With DFT-r2SCAN, we obtain for a C dangling bond (backed by three Si) with added H near the interface of SiO2 on the polar faces of 4H-SiC (model 2) (0.9 Å into the 4H-SiC from interface 2, the C face, (000-1), of 4H-SiC against SiO2) (remark: one site in one model; a lower structure may be missing; the same calculation in HSE06 missed its lab check) an E_b (positive = bound) vs. H_i at 7.2 Å depth in 4H-SiC, E_F = E_VBM of 4H-SiC of 3.12 eV, a binding energy (positive if bound) relative to interstitial H 7.2 Å into the 4H-SiC, Fermi level at mid-gap of 4H-SiC of 4.42 eV and a H binding energy, interstitial reference 7.2 Å into the 4H-SiC (positive = bound), n-type limit with E_F at the 4H-SiC CBM of 2.21 eV.